Simulation summary

According to MS1, Zr<sub>3</sub>C (Immm, orthorhombic) has a formation energy per atom of -0.44 eV/atom.